Q: What does PBEsol on r2SCAN+rVV10 geometries give for a free-standing (001) slab of polar orthorhombic (Pca21) HfO2 with 6 cation layers (polar axis c, with 1 HF taken up on each face per 26 Å² cell, faces named by its polarization as cut) (remark: not checked against measurements; the film left that phase as it relaxed, and what it became depends on the search; sensitive to the arrangement of H)?
A: The vacuum level offset ΔE_vac (positive polar face minus negative polar face) is -0.23 eV.